Calculated properties

Compound	Case	Functional	Remark	log₁₀[k_∞(100 °C)/(cm³ molec⁻¹ s⁻¹)]	log₁₀[k_∞(200 °C)/(cm³ molec⁻¹ s⁻¹)]	log₁₀[k_∞(300 °C)/(cm³ molec⁻¹ s⁻¹)]	log₁₀[k_∞(400 °C)/(cm³ molec⁻¹ s⁻¹)]
gas-phase abstraction MoH2Cp2 + OH → MoHCp2 + H2O	-	transition-state theory with Eckart tunneling on r²SCAN-D4//ωB97X-D3(BJ)	not checked against measurements; overstated, as the saddle lies below the reactants	-9.3	-9.3	-9.6	-9.9
the gas-phase protolysis Ir(EtCp)(chd) + HCOOH → Ir(HCOO)(chd) + EtCpH	EtCpH: 1-ethylcyclopentadiene, chd: 1,3-cyclohexadiene	transition-state theory with Eckart tunneling on PW6B95-D3(BJ)//ωB97X-D3(BJ)	the same calculation in ωB97M-V missed its lab check on rates	-35.2	-31.0	-28.2	-26.2
gas-phase abstraction Pt(acac)2 + H → Pt(CH3C(O)CHC(CH2)O)(acac) + H2	acac: acetylacetonate	transition-state theory with Eckart tunneling on r²SCAN-D4//ωB97X-D3(BJ)	not checked against measurements	-10.3	-10.2	-10.2	-10.1
gas-phase protolysis MoO2Cl2 + CH3CH(CH3)OH → MoO2(CH3CH(CH3)O)Cl + HCl	-	transition-state theory with Eckart tunneling on r²SCAN-D4//ωB97X-D3(BJ)	the same calculation in ωB97M-V missed its lab check on rates	-16.6	-16.3	-16.2	-16.0
addition reaction MoO2I2 + CH3OH → MoO(CH3O)(OH)I2 in the gas phase	-	transition-state theory with Eckart tunneling on PBE0-D3(BJ)//ωB97X-D3(BJ)	not checked against measurements; may be far slower at low pressure	-22.9	-21.2	-20.1	-19.2
the gas-phase protolysis Ga(CH3)3 + HI → Ga(CH3)2I + CH4	-	transition-state theory with Eckart tunneling on PBE0-D3(BJ)//ωB97X-D3(BJ)	the same calculation in ωB97M-V missed its lab check on rates	-13.9	-13.7	-13.5	-13.4
gas-phase reaction Hf(CH3)2Cp2 + Si(NH2)4 → Hf(CH3)(NH2)Cp2 + Si(CH3)(NH2)3	second reactant: a molecular model of an amino group; surface modeled: silicon nitride	transition-state theory with Eckart tunneling on PW6B95-D3(BJ)//ωB97X-D3(BJ)	not checked against measurements; another of the model's groups binds in the highest saddle, which may lie too low	-26.7	-24.7	-23.3	-22.3
protolysis reaction WCl5(g) + HN(CH3)2(g) → W(N(CH3)2)Cl4(g) + HCl(g)	-	transition-state theory with Eckart tunneling on PBE0-D3(BJ)//ωB97X-D3(BJ)	the same calculation in ωB97M-V missed its lab check on rates; strong spin-orbit coupling is left out	-16.5	-16.0	-15.7	-15.4
gas-phase formation of CoH(CO)3 and AlH2(CH2CHCH2) from Co(CH2CHCH2)(CO)3 and AlH3 via ligand exchange	-	transition-state theory with Eckart tunneling on r²SCAN-D4//ωB97X-D3(BJ)	not checked against measurements	-22.7	-20.6	-19.3	-18.3
addition reaction MoO2Cl2 + CH3OH → MoO(CH3O)(OH)Cl2 in the gas phase	-	transition-state theory with Eckart tunneling on r²SCAN-D4//ωB97X-D3(BJ)	not checked against measurements; may be far slower at low pressure	-20.6	-19.4	-18.6	-17.9
gas-phase silylation reaction CuI + Si2H6 → Cu(SiH3) + SiH3I	-	transition-state theory with Eckart tunneling on PW6B95-D3(BJ)//ωB97X-D3(BJ)	not checked against measurements; overstated, as the saddle lies below the reactants	-13.2	-12.9	-12.8	-12.8
gas-phase reaction Si(CH3)3(NHSi(CH3)3) + SiH3OH → Si(CH3)3(OSiH3) + Si(CH3)3(NH2)	second reactant: a molecular model of a lone silanol, in its smallest model; surface modeled: silica	transition-state theory with Eckart tunneling on PW6B95-D3(BJ)//ωB97X-D3(BJ)	not checked against measurements	-26.3	-24.1	-22.6	-21.6